[PET-MAD-S 1.6 (machine-learned potential)] ordered Hg0.6Zn0.4Te (space group Imm2): volume = 32.5 Å³/atom
[DFT-PBEsol] GeSi5 (space group I-4m2), at 3 GPa: volume = 19.8 Å³/atom